[DFT (r2SCAN)] Al2AuRhTi2 (P-6m2): maximum integrated spin magnetization within an atomic sphere = 0.48 μB
[r2SCAN+U] CoFeO5P (Pnma): maximum integrated spin magnetization within an atomic sphere = 3.90 μB, splitting between spin-up and spin-down bands averaged over the top 1 eV of filled states = 0.016 eV, average spin splitting within 1 eV above the conduction band minimum = 0.004 eV, energy by which the best altermagnetic configuration is favored over the best non-altermagnetic one = 9.3 meV per magnetic atom
[r2SCAN+U] Mo2LiO4 (C2/c): maximum integrated spin magnetization within an atomic sphere = 1.68 μB, energy by which the best altermagnetic configuration is favored over the best non-altermagnetic one = -2.3 meV per magnetic atom
[DFT (r2SCAN)] Cr2LaSi2C (P4/mmm): maximum integrated spin magnetization within an atomic sphere = 1.54 μB, energy by which the best altermagnetic configuration is favored over the best non-altermagnetic one = -163 meV per magnetic atom
[r2SCAN+U] CuP2O6 (C2/c): maximum integrated spin magnetization within an atomic sphere = 0.77 μB
[r2SCAN+rVV10] Au2AgF12 (P-1): maximum integrated spin magnetization within an atomic sphere = 0.56 μB
[DFT (r2SCAN)] La2Fe (Pnma): maximum integrated spin magnetization within an atomic sphere = 2.61 μB, energy by which the best altermagnetic configuration is favored over the best non-altermagnetic one = -11 meV per magnetic atom
[r2SCAN+U+rVV10] Co2KCsCl8 (P-1): maximum integrated spin magnetization within an atomic sphere = 2.85 μB